Computed values

With r2SCAN, we obtain for a freestanding 1.77-nm-thick (001)-oriented thin film of tetragonal NbAs in #109 (thickness: 12 atomic layers, termination: asymmetric (Nb on top), top-side adsorbate: ordered O at 8.3 atoms/nm², temperature: 300 K, transport axis: in-plane <100> with the lower conductance) (remark: not checked against measurements) a width-normalized ballistic conductance at ΔEF = -0.2 eV of 6.95 G₀/nm, a width-normalized ballistic conductance at ΔEF = -0.1 eV of 5.97 G₀/nm, a width-normalized ballistic conductance at ΔEF = +0.1 eV of 4.76 G₀/nm and a width-normalized ballistic conductance at ΔEF = +0.2 eV of 5.28 G₀/nm.
With RPBE on rescaled r2SCAN geometries, we obtain for a freestanding 0.19-nm-thick (100)-oriented thin film of cubic Ir in #225 (thickness 1 ML, temperature 300 K, current direction [011]) (remark: not checked against measurements; the relaxation wasn't fully converged; functionals differ widely on its moments) a width-normalized ballistic conductance at ΔEF = -0.2 eV of 8.30 G₀/nm, a width-normalized ballistic conductance at ΔEF = -0.1 eV of 7.41 G₀/nm, a width-normalized ballistic conductance at ΔEF = +0.1 eV of 7.42 G₀/nm and a width-normalized ballistic conductance at ΔEF = +0.2 eV of 7.96 G₀/nm.